Crystal & Space group & Case & Functional & Remark & ΔHf [eV per atom] \\
\hline
CaZrC4 & P2/m, #10 & ordering with P-1 symmetry, 67% of pairs unlike & PET-OMat-S (machine-learned potential) & doubtful & 0.02 \\